Formula; Space group; Functional; Average hole effective mass (r2SCAN) [m0]; Electron density-of-states effective mass [m0]; Electron effective mass in the lightest direction [m0]; Electron effective mass in the heaviest direction [m0]; Splitting between the lowest and next conduction bands at the conduction band minimum [eV]; Density of states effective mass of holes m_dh [m0]
KInO2; R-3m, no. 166; a calculation of effective masses (r2SCAN on HSE06's structure, without spin-orbit coupling); 2.12; 0.33; 0.30; 0.41; 3.79; 10.66